First-principles data

Crystal & Case & Theory & Maximum Cl-Si-O angle [deg] \\
\hline
gaseous SiCl3(OtBu) & name: (tert-butoxy)trichlorosilane & ωB97X-D3(BJ) & 113 \\
gaseous SiCl3(OCH2CF3) & name: trichloro(2,2,2-trifluoroethoxy)silane & ωB97X-D3(BJ) & 110 \\